{"formula": "rhombohedral FeAuO₂", "sg": "R3̄m, No. 166", "xc": "HSE06, on the structure from r2SCAN+U, of the electrons alone, at long wavelengths", "refractive index from the HSE06 hybrid functional": 2.933, "Δn (HSE06)": 0.334}